Calculated properties

HgMg3S3Se (space group P3m1); PBE; Debye temperature from elastic constants 246.1 K
Heusler Ru2FeSn; PBE; Debye temperature from elastic constants 386.9 K
ordered Si0.5Sn0.5 (space group Fm-3m); CHGNet 0.3.0 (machine-learned potential); Debye temperature from elastic constants 259.5 K
AlGa5N6 (space group Cm); PET-OMAD-S (machine-learned potential); Debye temperature from elastic constants 631.6 K
Li2HfWO6 (space group R3); PBE; Debye temperature from elastic constants 504.1 K
Ti2CN (space group P4/mmm); PBE; Debye temperature from elastic constants 955.8 K
Ga4AlP3As2 (space group Cm); GFN1-xTB (tight binding); Debye temperature from elastic constants 348.8 K
CdZnSSe (space group Pmm2); LDA; Debye temperature from elastic constants 251.8 K